DFT results

PBEsol gives BaSr2Cu3As3 (space group R32) a mean atomic volume of 22.6 Å³ per atom. PBEsol gives plutonium ruthenium silicide (PuRu$_{2}$Si$_{2}$) (space group No. 139) an a of 4.098 Å, a unit cell dimension c of 9.691 Å, a D$_{calc}$ of 10.25 g/cm^3, an average nearest-neighbor distance ⟨d$_{NN}$⟩ of 2.521 Å and a smallest interatomic separation of 2.362 Å.